{"formula": "initially bare rutile GeO2(110), after replacing 8.4 O per nm² by 2 F each", "case": "1.07 nm² cell", "xc": "r2SCAN+rVV10", "remark": "from a provisional projection; sensitive to the slab's thickness", "F-Ge ICOHP (avg.), added F attached to 1 Ge [eV]": -7.99, "avg. F-Ge bond order from ICOBI, added F on 1 Ge": 0.69}